Formula & Symmetry & Functional & Result \\
\hline
Ca2Ag3 & Cmce & r2SCAN & orbital-resolved DOS at EF for Ca 3d (eV⁻¹ per Ca atom) 0.45; orbital-resolved DOS at EF for Ag 4d (eV⁻¹ per Ag atom) 0.036 \\
La4AuSn8 & Pmm2 & r2SCAN & orbital-resolved DOS at EF for La 5d (eV⁻¹ per La atom) 0.43; orbital-resolved DOS at EF for La 4f (eV⁻¹ per La atom) 0.061; orbital-resolved DOS at EF for Au 5d (eV⁻¹ per Au atom) 0.056; orbital-resolved DOS at EF for Sn 5s (eV⁻¹ per Sn atom) 0.023; orbital-resolved DOS at EF for Sn 5p (eV⁻¹ per Sn atom) 0.26 \\
MgMnRhCu & I-4m2 & r2SCAN & orbital-resolved DOS at EF for Mn 3d (eV⁻¹ per Mn atom) 0.18; orbital-resolved DOS at EF for Rh 4d (eV⁻¹ per Rh atom) 0.20; orbital-resolved DOS at EF for Cu 3d (eV⁻¹ per Cu atom) 0.056 \\
Zr5Mn & Cmmm & r2SCAN & orbital-resolved DOS at EF for Zr 4d (eV⁻¹ per Zr atom) 0.54; orbital-resolved DOS at EF for Mn 3d (eV⁻¹ per Mn atom) 0.36 \\
Ta2Se8I & I422 & r2SCAN+rVV10 & orbital-resolved DOS at EF for Ta 5d (eV⁻¹ per Ta atom) 0.23; orbital-resolved DOS at EF for Se 4p (eV⁻¹ per Se atom) 0.049; orbital-resolved DOS at EF for I 5p (eV⁻¹ per I atom) 0.028 \\
AuSn2Bi & Cmcm & r2SCAN+rVV10 & orbital-resolved DOS at EF for Au 5d (eV⁻¹ per Au atom) 0.091; orbital-resolved DOS at EF for Sn 5s (eV⁻¹ per Sn atom) 0.090; orbital-resolved DOS at EF for Sn 5p (eV⁻¹ per Sn atom) 0.31; orbital-resolved DOS at EF for Bi 6s (eV⁻¹ per Bi atom) 0.031; orbital-resolved DOS at EF for Bi 6p (eV⁻¹ per Bi atom) 0.37 \\
BaMgAg4In2 & R-3m & r2SCAN & orbital-resolved DOS at EF for Ba 5d (eV⁻¹ per Ba atom) 0.88; orbital-resolved DOS at EF for Ag 4d (eV⁻¹ per Ag atom) 0.053; orbital-resolved DOS at EF for In 5s (eV⁻¹ per In atom) 0.065; orbital-resolved DOS at EF for In 5p (eV⁻¹ per In atom) 0.81 \\
La2ZnGa4Al3 & P-4m2 & r2SCAN & orbital-resolved DOS at EF for La 5d (eV⁻¹ per La atom) 0.43; orbital-resolved DOS at EF for La 4f (eV⁻¹ per La atom) 0.13; orbital-resolved DOS at EF for Zn 3d (eV⁻¹ per Zn atom) 0.010; orbital-resolved DOS at EF for Ga 4s (eV⁻¹ per Ga atom) 0.047; orbital-resolved DOS at EF for Ga 4p (eV⁻¹ per Ga atom) 0.19; orbital-resolved DOS at EF for Al 3p (eV⁻¹ per Al atom) 0.15 \\
Y3ScO & Pm-3m & r2SCAN & orbital-resolved DOS at EF for Y 4d (eV⁻¹ per Y atom) 0.90; orbital-resolved DOS at EF for Sc 3d (eV⁻¹ per Sc atom) 1.10; orbital-resolved DOS at EF for O 2p (eV⁻¹ per O atom) 0.040 \\
K2IrTa3O12 & R-3m & r2SCAN & orbital-resolved DOS at EF for Ir 5d (eV⁻¹ per Ir atom) 1.59; orbital-resolved DOS at EF for Ta 5d (eV⁻¹ per Ta atom) 0.027; orbital-resolved DOS at EF for O 2p (eV⁻¹ per O atom) 0.29 \\
Sr2RuRh3Si4 & P-4m2 & r2SCAN & orbital-resolved DOS at EF for Sr 4d (eV⁻¹ per Sr atom) 0.26; orbital-resolved DOS at EF for Ru 4d (eV⁻¹ per Ru atom) 0.49; orbital-resolved DOS at EF for Rh 4d (eV⁻¹ per Rh atom) 0.22; orbital-resolved DOS at EF for Si 3p (eV⁻¹ per Si atom) 0.23 \\
Ba2Pd4GaGe3 & P-4m2 & r2SCAN & orbital-resolved DOS at EF for Ba 5d (eV⁻¹ per Ba atom) 0.64; orbital-resolved DOS at EF for Pd 4d (eV⁻¹ per Pd atom) 0.33; orbital-resolved DOS at EF for Ga 4s (eV⁻¹ per Ga atom) 0.056; orbital-resolved DOS at EF for Ga 4p (eV⁻¹ per Ga atom) 0.86; orbital-resolved DOS at EF for Ge 4s (eV⁻¹ per Ge atom) 0.052; orbital-resolved DOS at EF for Ge 4p (eV⁻¹ per Ge atom) 0.82 \\
Sr2PdAuAs2 & P-6m2 & r2SCAN & orbital-resolved DOS at EF for Sr 4d (eV⁻¹ per Sr atom) 0.094; orbital-resolved DOS at EF for Pd 4d (eV⁻¹ per Pd atom) 0.24; orbital-resolved DOS at EF for Au 5d (eV⁻¹ per Au atom) 0.066; orbital-resolved DOS at EF for As 4s (eV⁻¹ per As atom) 0.017; orbital-resolved DOS at EF for As 4p (eV⁻¹ per As atom) 0.26 \\
Ni2IrSb6 & P-31m & r2SCAN & orbital-resolved DOS at EF for Ni 3d (eV⁻¹ per Ni atom) 0.14; orbital-resolved DOS at EF for Ir 5d (eV⁻¹ per Ir atom) 0.15; orbital-resolved DOS at EF for Sb 5s (eV⁻¹ per Sb atom) 0.016; orbital-resolved DOS at EF for Sb 5p (eV⁻¹ per Sb atom) 0.32 \\
Cu13Ga2 & P-1 & r2SCAN & orbital-resolved DOS at EF for Cu 3d (eV⁻¹ per Cu atom) 0.10; orbital-resolved DOS at EF for Ga 4s (eV⁻¹ per Ga atom) 0.084; orbital-resolved DOS at EF for Ga 4p (eV⁻¹ per Ga atom) 0.45 \\
β′-AgZn & Pm-3m & r2SCAN & orbital-resolved DOS at EF for Ag 4d (eV⁻¹ per Ag atom) 0.035; orbital-resolved DOS at EF for Zn 3d (eV⁻¹ per Zn atom) 0.004 \\
Ca2ScHfO6 & P2_1/c & r2SCAN & orbital-resolved DOS at EF for Ca 3d (eV⁻¹ per Ca atom) 0.068; orbital-resolved DOS at EF for Sc 3d (eV⁻¹ per Sc atom) 0.059; orbital-resolved DOS at EF for Hf 5d (eV⁻¹ per Hf atom) 0.042; orbital-resolved DOS at EF for O 2p (eV⁻¹ per O atom) 1.15 \\
LaCoPdSi2 & I-4m2 & r2SCAN & orbital-resolved DOS at EF for La 5d (eV⁻¹ per La atom) 0.53; orbital-resolved DOS at EF for La 4f (eV⁻¹ per La atom) 0.066; orbital-resolved DOS at EF for Co 3d (eV⁻¹ per Co atom) 0.53; orbital-resolved DOS at EF for Pd 4d (eV⁻¹ per Pd atom) 0.18; orbital-resolved DOS at EF for Si 3p (eV⁻¹ per Si atom) 0.24 \\
YMn3Ni2 & Cmmm & r2SCAN & orbital-resolved DOS at EF for Y 4d (eV⁻¹ per Y atom) 0.74; orbital-resolved DOS at EF for Mn 3d (eV⁻¹ per Mn atom) 0.48; orbital-resolved DOS at EF for Ni 3d (eV⁻¹ per Ni atom) 0.30 \\
Pt6AgZn & P4/mmm & r2SCAN & orbital-resolved DOS at EF for Pt 5d (eV⁻¹ per Pt atom) 0.89; orbital-resolved DOS at EF for Ag 4d (eV⁻¹ per Ag atom) 0.11; orbital-resolved DOS at EF for Zn 3d (eV⁻¹ per Zn atom) 0.007 \\
SmPd2Ge & Pnma & r2SCAN & orbital-resolved DOS at EF for Sm 5d (eV⁻¹ per Sm atom) 0.51; orbital-resolved DOS at EF for Pd 4d (eV⁻¹ per Pd atom) 0.18; orbital-resolved DOS at EF for Ge 4s (eV⁻¹ per Ge atom) 0.018; orbital-resolved DOS at EF for Ge 4p (eV⁻¹ per Ge atom) 0.40 \\
Zr2Au3Ga & Fmmm & r2SCAN & orbital-resolved DOS at EF for Zr 4d (eV⁻¹ per Zr atom) 0.84; orbital-resolved DOS at EF for Au 5d (eV⁻¹ per Au atom) 0.086; orbital-resolved DOS at EF for Ga 4s (eV⁻¹ per Ga atom) 0.041; orbital-resolved DOS at EF for Ga 4p (eV⁻¹ per Ga atom) 0.37 \\
Ba2Rh2Ge & C2/c & r2SCAN & orbital-resolved DOS at EF for Ba 5d (eV⁻¹ per Ba atom) 0.43; orbital-resolved DOS at EF for Rh 4d (eV⁻¹ per Rh atom) 0.61; orbital-resolved DOS at EF for Ge 4s (eV⁻¹ per Ge atom) 0.058; orbital-resolved DOS at EF for Ge 4p (eV⁻¹ per Ge atom) 0.79 \\
CaAu5Zn2 & Immm & r2SCAN & orbital-resolved DOS at EF for Ca 3d (eV⁻¹ per Ca atom) 0.37; orbital-resolved DOS at EF for Au 5d (eV⁻¹ per Au atom) 0.078; orbital-resolved DOS at EF for Zn 3d (eV⁻¹ per Zn atom) 0.006 \\
Ba5PbI4 & I4/m & r2SCAN+rVV10 & orbital-resolved DOS at EF for Ba 5d (eV⁻¹ per Ba atom) 0.74; orbital-resolved DOS at EF for Pb 6s (eV⁻¹ per Pb atom) 0.003; orbital-resolved DOS at EF for Pb 6p (eV⁻¹ per Pb atom) 0.19; orbital-resolved DOS at EF for I 5p (eV⁻¹ per I atom) 0.035 \\
Ba4CaAl5Sn & P-6m2 & r2SCAN & orbital-resolved DOS at EF for Ba 5d (eV⁻¹ per Ba atom) 0.19; orbital-resolved DOS at EF for Ca 3d (eV⁻¹ per Ca atom) 0.13; orbital-resolved DOS at EF for Al 3p (eV⁻¹ per Al atom) 0.20; orbital-resolved DOS at EF for Sn 5s (eV⁻¹ per Sn atom) 0.005; orbital-resolved DOS at EF for Sn 5p (eV⁻¹ per Sn atom) 0.29 \\
Ca3Ir4Sn4 & I-43m & r2SCAN & orbital-resolved DOS at EF for Ca 3d (eV⁻¹ per Ca atom) 0.43; orbital-resolved DOS at EF for Ir 5d (eV⁻¹ per Ir atom) 0.70; orbital-resolved DOS at EF for Sn 5s (eV⁻¹ per Sn atom) 0.069; orbital-resolved DOS at EF for Sn 5p (eV⁻¹ per Sn atom) 0.50 \\
CaCePt2As2 & P-3m1 & r2SCAN & orbital-resolved DOS at EF for Ca 3d (eV⁻¹ per Ca atom) 0.12; orbital-resolved DOS at EF for Ce 5d (eV⁻¹ per Ce atom) 0.20; orbital-resolved DOS at EF for Ce 4f (eV⁻¹ per Ce atom) 3.13; orbital-resolved DOS at EF for Pt 5d (eV⁻¹ per Pt atom) 0.17; orbital-resolved DOS at EF for As 4s (eV⁻¹ per As atom) 0.014; orbital-resolved DOS at EF for As 4p (eV⁻¹ per As atom) 0.25 \\
La4AgSe2S & P2/m & r2SCAN+rVV10 & orbital-resolved DOS at EF for Ag 4d (eV⁻¹ per Ag atom) 0.047; orbital-resolved DOS at EF for La 5d (eV⁻¹ per La atom) 1.08; orbital-resolved DOS at EF for La 4f (eV⁻¹ per La atom) 0.14; orbital-resolved DOS at EF for Se 4p (eV⁻¹ per Se atom) 0.11; orbital-resolved DOS at EF for S 3p (eV⁻¹ per S atom) 0.058 \\
Zr2GeAs & R-3m & r2SCAN & orbital-resolved DOS at EF for Zr 4d (eV⁻¹ per Zr atom) 0.65; orbital-resolved DOS at EF for Ge 4s (eV⁻¹ per Ge atom) 0.010; orbital-resolved DOS at EF for Ge 4p (eV⁻¹ per Ge atom) 0.16; orbital-resolved DOS at EF for As 4s (eV⁻¹ per As atom) 0.008; orbital-resolved DOS at EF for As 4p (eV⁻¹ per As atom) 0.15 \\
Ni7Cu4Zn & P-1 & r2SCAN & orbital-resolved DOS at EF for Ni 3d (eV⁻¹ per Ni atom) 1.29; orbital-resolved DOS at EF for Cu 3d (eV⁻¹ per Cu atom) 0.22; orbital-resolved DOS at EF for Zn 3d (eV⁻¹ per Zn atom) 0.013 \\
Ca12Ni6Ga & Im-3 & r2SCAN & orbital-resolved DOS at EF for Ca 3d (eV⁻¹ per Ca atom) 0.31; orbital-resolved DOS at EF for Ni 3d (eV⁻¹ per Ni atom) 0.28; orbital-resolved DOS at EF for Ga 4s (eV⁻¹ per Ga atom) 0.012; orbital-resolved DOS at EF for Ga 4p (eV⁻¹ per Ga atom) 1.07 \\